| Compound | Symmetry | Case | Method | Remark | Result |
|---|---|---|---|---|---|
| L21 MnCo2Sn | - | (111) in-plane biaxial strain of +1% | hybrid DFT (HSE06) | - | theoretical band-gap energy 0.0 eV |
| C4H6O2Se2 | P-1, #2 | - | RS-DDH+SOC | - | theoretical direct gap Eg,dir 3.840 eV |
| LiFeSe2 | I4_1/amd, #141 | - | WC | doubtful: it includes the strain energy of another functional's geometry | ΔHf -0.5 eV atom⁻¹ |
| Nb2MoReS8 | P3m1, #156 | - | DFT (LDA) | - | magnetization M 0.0 μ_B/atom |
| Rh8Au | I4/mmm | -3% biaxial strain in the (001) plane | GFN1-xTB (tight binding) | - | total energy per atom referenced to zero strain 22.72 meV atom⁻¹; half-trace of the in-plane stress tensor (compression negative) -9.015 GPa |
| VZr4S6Se4 | P3m1, #156 | - | HISS | - | theoretical band-gap energy 0.0 eV |
| K2CdCl2Br2 | I4/mmm, #139 | - | PET-OMat-S (machine-learned potential) | - | ΔHf -1.6 eV atom⁻¹ |
| InAl6P6Sb | R3m, #160 | - | PET-OMAD-S (machine-learned potential) | - | lowest ω_opt(Γ) (< 0 if imaginary) 37.37 cm^-1 |